Formula & Space group & Case & Theory & Remark & Electron affinity (EA) [eV] & measured \\
\hline
MgSnSTe & R3m & (11-20) surface, 18.3 Å film & PBE & - & 3.66 & - \\
Sb2Se3 & - & Ge substituting for Sb (6-fold site) in a sheet, 4.17% Ge & PW91 & - & 4.98 & - \\
MgSiO$_{3}$(001) & C2/m, no. 12 & 22.2 Å thin film & PBE & - & 3.32 & - \\
Ga$_{2}$AsSb(11-20) & P3m1, no. 156 & 6.3 Å thin film & HSE06 & - & 4.30 & - \\
Ta$_{2}$O$_{5}$(010) & Cmmm, no. 65 & 6.5 Å thin film & PW91 & - & 3.65 & Ta2O5 (phase not stated): electron affinity = 3.3 eV \\
InSb(110) & - & 9.4 Å thin film & BLYP & - & 3.71 & electron affinity = 4.59 eV (single crystal, (110) face, photoelectric threshold minus gap) \\
HfTiO$_{4}$(110) & Pmc2$_{1}$, no. 26 & 3.6 Å thin film & LDA+U & - & 3.48 & - \\
K$_{3}$P(0001) & P6$_{3}$/mmc, no. 194 & 5.1 Å thin film & HSE06 & - & 1.66 & - \\
PbSn3O4 & Amm2 & sheet, 1 layer & PBE+D3(BJ) & doubtful & 1.99 & - \\
GeSb$_{2}$SeTe$_{3}$ & - & two-dimensional crystal & PBE & doubtful & 4.89 & - \\
As$_{2}$Se$_{3}$ & - & two-dimensional crystal & PBEsol & - & 3.78 & - \\
elpasolite (K$_{2}$NaAlF$_{6}$) & - & (110) slab, 8.6 Å thin film & PBEsol & - & 2.03 & - \\
Mg$_{3}$Zn$_{2}$O$_{5}$(001) & Immm, no. 71 & 15.1 Å thin film & r2SCAN & - & 4.12 & - \\
AgCuAs2S2 & Pmn2_1 & (1 0 0) surface, 3.9 Å film & PBE & - & 4.76 & - \\
theta-Al$_{2}$O$_{3}$(001) & - & 22.0 Å thin film & r2SCAN & - & 3.14 & Al2O3 (phase not stated): electron affinity = 1 eV \\
Ba$_{2}$PCl(11-20) & R-3m, no. 166 & 6.9 Å thin film & PBEsol & - & 2.38 & - \\